First-principles data

CoCuKBr5 (space group C2/c, no. 15) was studied in r²SCAN+U+rVV10, where its ΔE_hull equals 44 meV/atom and its crystal density equals 4.08 g/cm3.
Within r²SCAN shifted to the HSE06 gap, V2Ta2SrO11 (space group Cm, no. 8) is found to have a long-wavelength limit of the optical refractive index n∞ of 2.02, an optical dielectric constant of 4.10, a refractive index n (λ = 589 nm) of 2.09, an optical birefringence (λ → ∞) of 0.008, a birefringence at a wavelength of 589 nm of 0.005 and a V-number of 23.
PaLiBr4 (space group C2/m, no. 12) was studied in r²SCAN+rVV10 shifted to the HSE06 gap, where its real part of the refractive index for E ∥ b at 589 nm equals 0.93, its refractive index at 589 nm for light polarized at 52° to a equals 1.94 and its index of refraction at 589 nm for light polarized 25° from the c-axis equals 2.03.
Ir6MnSc5 (space group Immm, no. 71) was studied in r2SCAN, where its Js equals 0.27 T and its spin polarization P at the Fermi energy equals 41 %.
Within r2SCAN, V2Fe3Al (space group P4/mmm) is found to have an E_f of -0.14 eV per atom.
Within r2SCAN, AgCrZrS4 (space group P2/m) is found to have a shortest Cr–S bond length of 2.46 Å, a shortest Zr–S bond length of 2.55 Å and a shortest Ag–S bond length of 2.64 Å.
Nb3CAs (space group Cmcm) was studied in r2SCAN, where its shear modulus equals 86.9 GPa, its E equals 229 GPa, its Poisson's ratio (μ) equals 0.32, its crystal density equals 8.18 g/cm3, its inverse volume compressibility equals 200 GPa and its universal elastic anisotropy index equals 1.2.
Pt2Rh3Ru4 (space group C2/m, no. 12) was studied in r2SCAN, where its 44 component of the elastic stiffness tensor in Voigt notation equals 216 GPa, its 55 component of the elastic stiffness tensor in Voigt notation equals 203 GPa, its 66 component of the elastic stiffness tensor in Voigt notation equals 224 GPa, its 15 component of the elastic stiffness tensor in Voigt notation equals 6.9 GPa, its 25 component of the elastic stiffness tensor in Voigt notation equals 0.2 GPa and its 35 component of the elastic stiffness tensor in Voigt notation equals 2.3 GPa.
Cs2SrMgAs2 (space group P-4m2) was studied in r²SCAN+rVV10, where its E_f equals -0.88 eV per atom.
Within r2SCAN, Hf2PdP2 (space group P63/mmc) is found to have a 11 component of the elastic stiffness tensor in Voigt notation of 265 GPa, a 12 component of the elastic stiffness tensor in Voigt notation of 183 GPa, a 13 component of the elastic stiffness tensor in Voigt notation of 111 GPa, a 33 component of the elastic stiffness tensor in Voigt notation of 209 GPa and a 44 component of the elastic stiffness tensor in Voigt notation of 85.0 GPa.
Within r2SCAN, YNi2Al3 (space group P6/mmm) is found to have a shear modulus of 84.7 GPa, an E of 207 GPa, a Poisson's ratio (μ) of 0.22, a crystal density of 5.07 g/cm3, an inverse volume compressibility of 123 GPa and a universal elastic anisotropy index of 0.05.
Within r2SCAN, Pt2Ta3Ti3 (space group R32, no. 155) is found to have a 11 component of the elastic stiffness tensor in Voigt notation of 347 GPa, a 12 component of the elastic stiffness tensor in Voigt notation of 130 GPa, a 13 component of the elastic stiffness tensor in Voigt notation of 149 GPa, a 33 component of the elastic stiffness tensor in Voigt notation of 332 GPa, a 44 component of the elastic stiffness tensor in Voigt notation of 126 GPa and a 14 component of the elastic stiffness tensor in Voigt notation of 25.1 GPa.